{"formula": "tetragonal AlGaNa₂Te₄", "sg": "I-42m", "xc": "GGA-PBEsol", "average volume per atom [A^3/atom]": 27.8}
{"formula": "Mg6TiO8", "sg": "Fm-3m", "case": "-1.5% uniaxial strain along [001]", "xc": "SevenNet-0 (machine-learned potential)", "average volume per atom [A^3/atom]": 10.3}
{"formula": "rhombohedral PbSe₅Sn₄", "sg": "R-3m", "xc": "PET-OMat-S (machine-learned potential)", "average volume per atom [A^3/atom]": 28.2}
{"formula": "rhombohedral Be₃HgS₃Se", "sg": "R3m", "xc": "BEEF-vdW", "average volume per atom [A^3/atom]": 17.9}